DFT results

PBEsol predicts that a neutral vacant selenium site (next to 2 Al and 1 Ga) in GaAlSSe₂ (Cc) (30-atom cell) has a computed widest gap near the Fermi level of 1.851 eV and a computed gap between filled and empty levels of 1.851 eV.